First-principles data

With rev-vdW-DF2, we obtain for the dissociation step *Ti(NH$_{3}$)I → *TiI + *NH$_{3}$ on the (100) facet of TiN terminated by both N and Ti (remark: this method missed its lab check) an activation barrier from the adsorbed reactant of 0.54 eV.
With r2SCAN+rVV10, we obtain for B-substituted wurtzite AlN (16.7% cation-site substitution) ((0001) layer, -1% biaxial strain, one quasi-random Al$_{40}$B$_{8}$N$_{48}$ structure, lowest polarization-inversion path found with no constraint on the path, 48 formula units) a volume per cation site (at the transition state) of 19.18 Å³, a c/a ratio (at the transition state) of 1.660 and a calculated band gap (at the transition state) of 4.77 eV.
With PBEsol, we obtain for Mg/Ta co-substituted wurtzite AlN with cation-site fractions of 16.7% Mg and 8.33% Ta (zero pressure, one Al$_{36}$Mg$_{8}$Ta$_{4}$N$_{48}$ SQS) a longitudinal sound speed along c at open circuit of 8.60 km/s.
Calculations on polar orthorhombic (Pca21) Hf0.5Zr0.5O2 with Si on 6.25% of the cation sites (stress-free, one quasi-random Hf15Zr15Si2O64 cell, uniform polarization reversal with oxygen crossing the cation planes, through Pbcm) with r2SCAN+rVV10 (remark: this method missed its lab check; real films switch at far lower fields) yield an intrinsic coercive field from the path's steepest slope (forward) of 19.2 MV/cm and an intrinsic coercive field from the path's steepest slope (backward) of 19.1 MV/cm.
With ωB97X-D3(BJ), we obtain for gaseous GaMe(NMe3)⁺ (doublet, cation of: methyl(trimethylamine)gallium) a Hirshfeld charge on the Ga atom of 0.52 e, a Hirshfeld charge on the methyl ligand of -0.01 e, a Hirshfeld charge on the trimethylamine ligand of 0.48 e, a Hirshfeld spin population on the Ga atom of 0.68, a Hirshfeld spin population on the methyl ligand of 0.21 and a Hirshfeld spin population on the trimethylamine ligand of 0.11.
Calculations on a Si atom (bonded to 1 O at 1.61 Å and 3 N at 1.67 to 1.77 Å; bonded to the added O; 1.7 Å into the amorphous Si3N4 from the interface) at an N dangling bond (backed by two Si) with O in place of the N (charge 0; 0.6 Å into the amorphous Si3N4 from the interface) in a stack of Si$_{3}$N$_{4}$/Si(001) interface with HSE06 ΔSCF (remark: atoms' shifts narrowly missed their lab check; one small model of the interface; the frozen core made Si's shifts 12% too large in test molecules) yield a core-level Si 2p binding-energy shift (relative to the same atom without the defect) of 0.37 eV.
With r2SCAN, we obtain for P substituting for Cu at the coincidence interface of Al-terminated θ-CuAl2(001) with TiN(001) (one solute atom per 0.72 nm², with TiN strained 0.3% and 0.3% to fit a 1:4 surface-cell match at 0° rotation) (remark: this method missed its lab check; an idealized interface, with no sites tried inside the TiN) a Rice-Wang change in the work of separation per solute atom (negative if embrittling) (solute on the CuAl2 fracture surface) of -1.04 eV and a change in the work of separation per area (solute on the CuAl2 fracture surface) of -0.23 J/m².
With r2SCAN+rVV10//rev-vdW-DF2, we obtain for SiFCH$_{3}$* dissociation to CH$_{3}$* + SiF* on Si-terminated TiSi$_{2}$ (C54) (111) (remark: the same calculation in rev-vdW-DF2 missed its lab check; the surface itself rearranges) an activation barrier from the adsorbed reactant of 1.48 eV.